Mo(CH3C(CH2)(CH3)N)((CH3)3CN)(N(CH3)2)2 adsorbed on Mo(321) by optB88-vdW//rev-vdW-DF2 (remark: the same calculation in rev-vdW-DF2 missed its lab check; some starts fell apart, so it may be short-lived) => ΔE_form (ref. Mo(s), CH4(g), NH3(g), H2(g)) 5.13 eV
CH2CC adsorbed on Ru(0001) by optB88-vdW//rev-vdW-DF2 (remark: the same calculation in rev-vdW-DF2 missed its lab check) => energy of formation from CH4(g) and H2(g) 3.10 eV
SiH2I adsorbed on Si-terminated PtSi(011) (axes b < a < c) precovered with 3.8 CH2CHCH2 per nm², A = 1.58 nm² by optB88-vdW//rev-vdW-DF2 (remark: the same calculation in rev-vdW-DF2 missed its lab check on clean surfaces) => ΔE_form with SiH4, HI and H2 gases as the energy reference -1.54 eV, ΔE_ads relative to the clean surface (positive = weaker adsorption) 0.28 eV
interstitial N2 in a-InGaZnO4 (cooling rate 3 K/ps), mean of sites neighboring voids, ε_F at the CBM, chemical potential set by N2 gas by r²SCAN (remark: a learned potential made the glass; not checked against measurements; without dispersion) => defect formation energy, q = 0 1.01 eV
NH adsorbed on NH-covered Ir(211) (initial coverage 9.1 per nm²), A = 1.09 nm² by optB88-vdW//rev-vdW-DF2 (remark: the same calculation in rev-vdW-DF2 missed its lab check on clean surfaces) => energy of formation from NH3(g) and H2(g) 0.79 eV, ΔE_ads relative to the clean surface (positive = weaker adsorption) 1.21 eV
Rh(111) with adsorbed CH2C(CH)OH by r2SCAN+rVV10//rev-vdW-DF2 (remark: the same calculation in rev-vdW-DF2 missed its lab check; the slab's lower magnetic state isn't used) => ΔE_form with CH4, H2O and H2 gases as the energy reference 2.89 eV
Al(CH3)2 adsorbed on NiAl(110) exposing both Al and Ni atoms by RPBE//rev-vdW-DF2 (remark: the same calculation in rev-vdW-DF2 missed its lab check) => reaction energy of formation from solid aluminum, gaseous CH4 and gaseous H2 0.82 eV
Ti(N(CH3)2)2Cl adsorbed on Si-terminated C54-TiSi2(111) by optB88-vdW//rev-vdW-DF2 (remark: the same calculation in rev-vdW-DF2 missed its lab check; some starts fell apart, so it may be short-lived) => formation energy E_f with respect to solid titanium and gaseous CH4, NH3, HCl and H2 -0.48 eV
SiClN(CH3)2/CoSi2(111) (Si-terminated) by optB88-vdW//rev-vdW-DF2 (remark: the same calculation in rev-vdW-DF2 missed its lab check) => formation energy relative to CH4(g), NH3(g), SiH4(g), HCl(g) and H2(g) -0.60 eV
F on O's site in amorphous In-Ga oxide (In:Ga = 1:5), at an O site originally bonded to Ga at 1.85 Å, Ga at 1.90 Å, Ga at 1.91 Å, Fermi level at the conduction band minimum, against ½F2 and ½O2 by DD-PBE0 (remark: a learned potential made the glass; not checked against measurements; one site in one model) => defect formation energy, q = +1 1.21 eV, defect formation energy, q = -1 0.26 eV
SiOH adsorbed on Si-terminated tetragonal MoSi2(112) by optB88-vdW//rev-vdW-DF2 (remark: the same calculation in rev-vdW-DF2 missed its lab check; the surface itself rearranges) => ΔE_form with H2O, SiH4 and H2 gases as the energy reference -0.85 eV
C* on Si-precovered, Co/Si-terminated CoSi(100) (12.8 Si*/nm²), A = 1.17 nm² by optB88-vdW//rev-vdW-DF2 (remark: the same calculation in rev-vdW-DF2 missed its lab check on clean surfaces; the surface itself rearranges) => energy of formation from CH4(g) and H2(g) 2.24 eV, ΔE_ads relative to the clean surface (positive = weaker adsorption) -0.28 eV
Ni(cyclo[C(CHCH3)CHCHCHCH]) adsorbed on Si-terminated NiSi2(111) by RPBE//rev-vdW-DF2 (remark: the same calculation in rev-vdW-DF2 missed its lab check; a bond is so stretched that an adsorbate may be little more than its pieces) => reaction energy of formation from solid nickel, gaseous CH4 and gaseous H2 7.73 eV
TaF on N-terminated ε-TaN(10-11) by RPBE//rev-vdW-DF2 (remark: the same calculation in rev-vdW-DF2 missed its lab check) => reaction energy of formation from solid tantalum, gaseous HF and gaseous H2 -1.19 eV
C2H5 adsorbed on Co(0001) by RPBE//rev-vdW-DF2 (remark: the same calculation in rev-vdW-DF2 missed its lab check) => energy of formation from CH4(g) and H2(g) 1.99 eV